Computed values

With r2SCAN meta-GGA, we obtain for Zr3Mn2Pt [P4/mmm] a size of the spin moment per manganese atom with spin-orbit interaction included of 3.48 μ_B.
With r2SCAN meta-GGA, we obtain for ScRhIr2B2 [Cmmm, no. 65] a size of the spin moment per scandium atom with spin-orbit interaction included of 0.25 μ_B.
Calculations on CuHgF4 [I4/mcm, no. 140] with r2SCAN meta-GGA yield a size of the spin moment per copper atom with spin-orbit interaction included of 0.75 μ_B.
Calculations on KPuF6 [P-31c, no. 163] with r2SCAN meta-GGA yield a size of the spin moment per plutonium atom with spin-orbit interaction included of 2.49 μ_B and a total spin magnetization with SOC of 2.84 μB per formula unit.
With r2SCAN meta-GGA, we obtain for Ta2Mn3Al [P63/mmc, no. 194] a size of the spin moment per tantalum atom with spin-orbit interaction included of 0.16 μ_B and a size of the spin moment per manganese atom with spin-orbit interaction included of 2.53 μ_B.
Calculations on FeAlAm3S7 [P63, no. 173] with r2SCAN meta-GGA yield a size of the spin moment per iron atom with spin-orbit interaction included of 3.61 μ_B, a size of the spin moment per americium atom with spin-orbit interaction included of 5.77 μ_B and a total spin magnetization with SOC of 13.54 μB per formula unit.
Calculations on AgMg2WO6 [P21/c, no. 14] with r2SCAN meta-GGA yield a size of the spin moment per silver atom with spin-orbit interaction included of 0.37 μ_B.
With r2SCAN+rVV10, we obtain for Tl2PuSnSe4 [P2/m] a size of the spin moment per plutonium atom with spin-orbit interaction included of 4.26 μ_B.